Computed values

PET-MAD-S 1.6 (machine-learned potential) predicts that Sr2AuN (Cmcm) has a formation energy of -0.77 eV/atom. PET-MAD-S 1.6 (machine-learned potential) gives Hf2ZrCN (R3m) a volume per atom of 14.7 Å3/atom.